DFT results

formula & space group & case & measured & theory & remark & result \\
\hline
CaMg₂MnSe₄ & Fmmm & Bi-for-Se substitution (next to 1 Ca, 4 Mg and 1 Mn), 1 out of 16 & - & r²SCAN+rVV10 & - & net μ_spin per cell 1 Bohr magnetons; largest local spin magnetic moment μ_spin 4.488 Bohr magnetons \\
SnF₃ & Fm3̄m & (001) facet, 8.7-Å-thick slab & - & HSEsol & - & valence band maximum below the vacuum level 8.87 eV \\
Au₆AgBi₅In₄ & Fmmm & - & - & HSE06 & - & formation energy per atom 0.05 eV atom⁻¹ \\
RbCuCl3 & I4/mmm & (100) surface, 10.2 Å film & - & LDA & doubtful: the k-mesh, or the interpolation on it, may be too coarse & electron work function 6.45 eV \\
Ti₂CAs & P6₃/mmc & - & - & PBEsol & - & stiffness matrix element C33 313.5 GPa; stiffness matrix element C44 157.9 GPa; VRH Poisson's ratio 0.294 \\
Hf5NbRu6 & Immm & neutral Ru vacancy (next to 6 Hf and 2 Nb), 24-atom cell, from the pure elements & - & SevenNet-l3i5 (machine-learned potential) & - & ΔE_f 2.08 eV \\
BaCa3Zn4Sn4 & Cm & - & - & PBEsol & - & density ρ 5.608 g/cm³; average nearest-neighbour interatomic distance 2.857 Å; unit-cell edge length a 17.56 Å; b 4.674 Å; unit-cell parameter c 8.069 Å; β angle of the conventional unit cell 117.3 degrees \\
MoCrC₂ & P3̄m1 & neutral vacancy on the Cr sublattice (site 2 of 2), 32-atom supercell & - & HSE06 & - & density of states within about 0.4 eV of the Fermi energy 0.365 states/eV per atom \\
Pd₃Cu₃In₂ & Pmmm & Ge-for-In substitution, 1 out of 8 & - & PBEsol & - & substitution energy E_sub 0.28 eV \\
NbAlC & P4/nmm & - & - & PBEsol & - & formation energy per atom -0.28 eV atom⁻¹ \\
CsAlTe₃ & P2₁/c & neutral antisite Te on the Al sublattice, 40-atom supercell & - & PBEsol & - & mean outward relaxation of the nearest neighbours around the defect 0.158 Å; maximum atomic displacement in the host lattice 1.688 Å \\
Sn₂F₃Cl & P2₁3 & Se-for-Cl substitution, 1 out of 4 & - & PBEsol & doubtful & net μ_spin per cell 0.253 Bohr magnetons; largest local spin magnetic moment μ_spin 0.110 Bohr magnetons \\
Pb2ZrTiO6 & Cm & neutral O vacancy (next to 1 Pb, 1 Ti and 1 Zr), 40-atom cell, from the pure elements & - & r2SCAN & - & ΔE_f 5.35 eV \\
SiO2 & Pmma & F substituting for O (site 2 of 4), 1 in 24 & - & RS-DDH & - & net μ_spin per cell 1 Bohr magnetons \\
Sc2Hf3N4 & P-3m1 & Bi substituting for Hf (3-fold site), 1 in 12 & - & r2SCAN & - & unit-cell edge length a 3.201 Å; unit-cell parameter c 13.20 Å; mean distance between the dopant and its 3 nearest neighbours 2.839 Å; per-atom volume change ΔV/V_0 1.861 % \\
orthorhombic SrSnO3 & Pnma & (001) surface, 5.7 Å film & bulk SrSnO3 (orthorhombic, Pnma): optical gap 3.88 eV (powder, UV-Vis reflectance) & HSE06 & - & theoretical E_g 3.54 eV \\
CaPtAs & Pmc2₁ & (110) facet, 7.8-Å-thick slab & - & r2SCAN & - & surface formation energy 1.18 J/m² \\
MgLu₂TiO₆ & P2₁/c & - & - & r²SCAN+rVV10 & - & average electron effective mass 1.89 mₑ \\
AlBP₂ & Pmn2₁ & - & - & HISS & - & theoretical E_g 1.51 eV \\
Pt₃NiCuAl₇ & Amm2 & neutral vacancy on the Al sublattice (site 4 of 5), 24-atom cell, μ_i = μ_i(pure element) & - & r²SCAN+rVV10 & doubtful: it includes the strain energy of another functional's geometry & ΔE_f 2.74 eV \\
Lu₄C₃ & I4̄3d & - & - & r²SCAN-L & - & harmonic mean of the directional hole effective masses 0.200 mₑ \\
1T-vanadium(IV) selenide & - & - & - & LDA & - & density of states within about 0.4 eV of the Fermi energy 0.737 states/eV per atom; spin polarization P close to the Fermi level 11.56 %; largest local spin magnetic moment μ_spin 0.562 Bohr magnetons \\
Nb₂Co₃Cu & R3̄m & - & - & PBEsol+DMFT & - & largest paramagnetic-state d-shell local moment at long times 0.301 Bohr magnetons; maximum short-time (τ = 0) d-shell moment 1.766 Bohr magnetons \\
Sc₂ZrAl₅ & I4/mmm & (100) facet, 10.2-Å-thick slab & - & optB88-vdW & - & electron work function 3.91 eV \\